Within HSE06+BSE, LiZnSbO4 (I-4) is found to have a binding energy Eb of the lowest-energy direct exciton of 0.781 eV, an EX (lowest bright state) of 3.200 eV and a refractive index at 589 nm including excitonic effects of 1.937.
Sn3PtO8 (Immm) was studied in PBEsol, where its calculated E_gap equals 0.36 eV.
Within SevenNet-0 (machine-learned potential), CuAu2NiIn (P3m1) (remark: without LO-TO splitting) is found to have a maximum zone-center phonon frequency (no LO-TO splitting) of 195 cm-1.
ordered Mg0.5Hg0.25Zn0.25Te (Pmm2) was studied in r2SCAN+D3(BJ) (remark: without LO-TO splitting), where its maximum zone-center phonon frequency (no LO-TO splitting) equals 269 cm-1.
antiperovskite Gd3AlC (-3.6% biaxial strain in the (001) plane) was studied in r²SCAN, where its volume equals 22.8 A^3/atom.
MgHfZnGa (Pmmm) was studied in mBEEF, where its volume equals 17.1 A^3/atom.
Within PET-OMAD-S (machine-learned potential), MoSi2-type Au2Al (I4/mmm) is found to have a lowest zone-center optical phonon frequency (negative if imaginary) of 88.44 cm-1.
RbCsGaF5 (Pmmm) was studied in DD-RSH-CAM, where its calculated E_gap equals 12.45 eV.
Within r²SCAN, YSc2InN4 (P4/mmm) (+2% biaxial strain in the (001) plane) is found to have an out-of-plane strain ε⊥ for the (001) orientation of -1.234 %.
ordered ScHf0.5Zr0.5Ti2Sb2 (Amm2) was studied in r²SCAN, where its mean separation ⟨d⟩ between zirconium and its 5 closest neighbors equals 2.921 Å.
Within rVV10, InBr2Cl (P1) is found to have a formation energy of -1.16 eV/atom.
Within HSE06, YZrAs2 (R-3m) is found to have a volume of 22.0 A^3/atom.